{"compound": "AuIn2", "space_group": "P31m", "method": "HSE12s", "density of states within about 0.4 eV of the Fermi level [states/eV per atom]": 0.354}
{"compound": "CaNi3CuB", "space_group": "P6/mmm", "system": "manganese substitutional on copper, 1 out of 6", "method": "GGA-PBEsol", "density of states within about 0.4 eV of the Fermi level [states/eV per atom]": 0.397, "spin polarisation near the Fermi level [%]": -4.21, "net spin moment of the cell [μB]": 4.072, "largest spin moment on one atom [μB]": 3.538}
{"compound": "Mg3Pt4Zn", "space_group": "C2/m", "system": "Pb substituting for Mg (next to 8 Pt and 4 Zn), 1 in 12", "method": "HSEsol", "remark": "doubtful", "density of states within about 0.4 eV of the Fermi level [states/eV per atom]": 0.199}
{"compound": "MgAgF4", "space_group": "P21/c", "system": "neutral O interstitial, 24-atom cell", "method": "r2SCAN meta-GGA", "density of states within about 0.4 eV of the Fermi level [states/eV per atom]": 0.283}
{"compound": "Al5Si", "space_group": "P31m", "system": "Sb substituting for Si, 1 in 12", "method": "r2SCAN+SOC", "density of states within about 0.4 eV of the Fermi level [states/eV per atom]": 0.401}
{"compound": "Fe2Co5Ni3", "space_group": "P3m1", "method": "GGA-PBEsol", "density of states within about 0.4 eV of the Fermi level [states/eV per atom]": 1.350, "spin polarisation near the Fermi level [%]": -27.33, "largest spin moment on one atom [μB]": 2.154}
{"compound": "AgCu8", "space_group": "I4/mmm", "system": "magnesium substitutional on silver, 1 out of 5", "method": "r2SCAN+SOC", "density of states within about 0.4 eV of the Fermi level [states/eV per atom]": 0.281}
{"compound": "YScGa", "space_group": "Pnma", "method": "r2SCAN meta-GGA", "density of states within about 0.4 eV of the Fermi level [states/eV per atom]": 0.904}
{"compound": "BaNi4O8", "space_group": "R-3m", "method": "OFR2", "density of states within about 0.4 eV of the Fermi level [states/eV per atom]": 0.569, "spin polarisation near the Fermi level [%]": 70.10, "largest spin moment on one atom [μB]": 0.838}
{"compound": "La2Ir3CuAl4", "space_group": "C222", "method": "optB88-vdW", "density of states within about 0.4 eV of the Fermi level [states/eV per atom]": 0.683}
{"compound": "La6Pd9Au3SiSb11", "space_group": "C222", "method": "DFT-LDA", "density of states within about 0.4 eV of the Fermi level [states/eV per atom]": 0.387}
{"compound": "HgP2", "space_group": "P-3m1", "system": "neutral phosphorus-on-mercury antisite, calculated in a cell of 27 atoms", "method": "rVV10", "density of states within about 0.4 eV of the Fermi level [states/eV per atom]": 0.166}